Calculations on Pt3Pd4Au (space group C2/m) with r2SCAN meta-GGA yield a mean density of states in a window of roughly ±0.4 eV centred on E_F of 1.442 states/eV per atom.
Calculations on NaLiZnTe2 (space group P3m1) with DFT (PBEsol) yield a lowest ω_opt(Γ) (< 0 if imaginary) of 51.70 cm⁻¹.
Calculations on Y2ScAg (space group P4/mmm) with DFT (PBEsol) yield a ΔH_f of -0.1 eV per atom.
With optB86b-vdW+U, we obtain for a neutral S vacancy in Mn2SCl2 (space group C2/m) (30-atom cell) a total spin moment per cell of 0.000 μ_B and a maximum local spin moment of 4.585 μ_B.
Calculations on the (100) surface plane of TaNi4Ga (space group C2/m) (6.4 Å thick) with DFT (PBEsol) yield an electron work function of 4.8 eV.
Calculations on Mg3Zn5S5Se3 (space group Pm) with DD-RSH-CAM yield a calculated largest eigenvalue gap in the neighborhood of the Fermi level of 3.652 eV and a calculated energy of the lowest unoccupied state relative to the highest occupied state of 3.652 eV.
With DFT (PBEsol), we obtain for the (001) surface plane of Y2Te3 (space group Fddd) (19.3 Å thick) a surface formation energy of 0.4 J/m².
With AK13, we obtain for a neutral Se monovacancy (next to 2 Ac, 3 Na and 1 Y) in Na2AcYSe4 (space group P2/m) (simulation box of 32 atoms) a total spin moment per cell of 0.003 μ_B.
Calculations on a neutral Os vacancy in Rb2OsF6 (space group Fm-3m) (36-atom cell, from the pure elements) with SevenNet-l3i5 (machine-learned potential) yield a formation energy E_f of 6.0 eV.
Calculations on Nb substituting for Hf (site 1 of 3) in HfTaC2 (space group P3m1) (1 in 9) with DFT (PBEsol) (remark: doubtful) yield a ΔE_sub of 0.8 eV.
Calculations on a neutral Si monovacancy (site 1 of 2) in ordered Sn0.6Si0.4 (space group Imma) (Sn-rich case, periodic cell with 30 atoms) with r2SCAN meta-GGA (remark: doubtful: a label or description may not fit the structure that was computed) yield a formation energy E_f of 1.1 eV.
With r²SCAN+D3(BJ)-ATM, we obtain for an As-for-O substitution (2-fold site) in palmierite-type Ba3Nb2O8 (space group R-3m) (1 in every 16 substituted) a total spin moment per cell of 1 μ_B and a maximum local spin moment of 0.405 μ_B.
With HISS, we obtain for TiTa2Ru4Al (space group R-3m) a mean density of states in a window of roughly ±0.2 eV centred on E_F of 0.197 states/eV per atom.
With DFT (PBEsol), we obtain for a Ca-for-Pt substitution in 1T-PtTe2 (1 in every 18 substituted) (remark: doubtful: it relaxed to a cell whose proportions differ from the given one's by over 8%) a mean density of states in a window of roughly ±0.4 eV centred on E_F of 0.369 states/eV per atom.
With DFT (PBEsol), we obtain for a neutral O monovacancy (site 1 of 4) in MgV3O4F4 (space group Pm) (simulation box of 24 atoms) a R(589 nm) of 11.29 %, a 589 nm refractive index of 1.597, an optical extinction coefficient at a wavelength of 589 nm of 0.676, a 193 nm refractive index of 1.938 and an optical extinction coefficient at a wavelength of 193 nm of 0.791.
With r²SCAN+SOC, we obtain for the (11-20) surface plane of MgSc4AgZn2 (space group R-3m) (11.9 Å thick) a mean density of states in a window of roughly ±0.2 eV centred on E_F of 0.933 states/eV per atom.
With r2SCAN meta-GGA, we obtain for a Hf-for-Ti substitution (6-fold site) in Ti4C3Ge MAX phase (3.12% Hf doping) a unit-cell edge length a of 3.097 Å, a unit-cell edge length c of 22.79 Å, an average nearest-neighbor distance at the 6-coordinate dopant site of 2.243 Å and a change in average atomic volume of 0.742 %.
Calculations on a Mg-for-Sc substitution in ScNb2Al (space group P4/mmm) (1 in every 8 substituted) with PET-OMAD-S (machine-learned potential) yield a ΔE_sub of 0.8 eV.
With vdW-DF-cx, we obtain for Y2SiGe2 (space group C2/m) (remark: doubtful: it includes the strain energy of another functional's geometry) a mixing enthalpy with respect to Immm Y2Ge3 and Immm Y2Si3 of 17.97 meV atom⁻¹.
Calculations on a film with its surfaces parallel to the (010) planes of Pd6AuZn2 (~11 Å thick ({001} of the parent tetragonal lattice), outermost Pd replaced by Ni) with HISS yield a mean density of states in a window of roughly ±0.2 eV centred on E_F of 0.268 states/eV per atom, a spin polarisation in the vicinity of the Fermi level of -5.39 % and a maximum local spin moment of 0.998 μ_B.
Calculations on the (010) surface plane of MoCoNi2Si5 (space group Imm2) (5.7 Å thick) with r²SCAN+rVV10 yield a calculated E_gap of 0.0 eV.
With LAK, we obtain for InBN2 (space group I-42d) (remark: doubtful) a m_h* (harmonic average over directions) of 0.506 m_0.
With TASK, we obtain for a Sn-for-Bi substitution in BiCrS3 (space group P-1) (1 in every 6 substituted) (remark: doubtful: the moment doesn't fit the electron count, so bands are partly filled on this k-mesh) a total spin moment per cell of 17.33 μ_B and a maximum local spin moment of 3.397 μ_B.
Calculations on a Ga-for-In substitution (site 1 of 2) in Au13In3 (space group P-6m2) (1 in every 6 substituted) with r2SCAN meta-GGA yield a unit-cell edge length a of 5.903 Å, a unit-cell edge length c of 9.561 Å, an average nearest-neighbor distance at the 12-coordinate dopant site of 2.915 Å and a change in average atomic volume of -0.837 %.
Calculations on the (110) surface plane of Ta2NbRu2Cu (space group P4mm) (6.4 Å thick) with HSE06 hybrid DFT yield a calculated E_gap of 0.0 eV.
Calculations on Pd4Ag2Au (space group C2) with DFT (PBEsol) yield a mean density of states in a window of roughly ±0.4 eV centred on E_F of 0.990 states/eV per atom and a mixing enthalpy with respect to Immm Pd4Au3 and Immm Pd4Ag3 of -6.439 meV atom⁻¹.
With PET-OMAD-S (machine-learned potential), we obtain for Ag10Te4SeS (space group C2) a maximum zone-centre vibrational frequency of the computational cell of 320.2 cm⁻¹ and a mixing enthalpy with respect to C2/c Ag5Te2Se and C2/c Ag5Te2S of 0.004 meV atom⁻¹.
Calculations on the (001) surface plane of Ba2MgO3 (space group C2/c) (12.5 Å thick) with DFT (PBEsol) yield a calculated E_gap of 2.8 eV.
Calculations on Pb2HfZrO6 (space group R-3) with DFT-LDA yield an average electron effective mass of 0.38 m_0.
With MACE-MPA-0 (machine-learned potential), we obtain for Sc2CoGa (space group Fm-3m) (remark: not the ground state) a lowest ω_opt(Γ) (< 0 if imaginary) of 44.25 cm⁻¹.
With r2SCAN meta-GGA, we obtain for TaCu3 (space group P4/mmm) a mean density of states in a window of roughly ±0.4 eV centred on E_F of 0.568 states/eV per atom.
Calculations on the (101) surface plane of LaAgF4 (space group P4/mmm) (9.9 Å thick) with HSE06 hybrid DFT yield an EA of 2.7 eV.